We ran PBEsol on rescaled r2SCAN geometries on an extra O atom in amorphous Hf41Si11N48 (in one cell, at the most stable site, with nearby atoms Hf 2.04, Hf 2.04, Hf 2.22 Å away, without zero-point energy) (remark: not checked against measurements; a learned potential made the glass) and found that its solution energy at the most stable site (per atom, from triplet O2 gas) is -5.51 eV.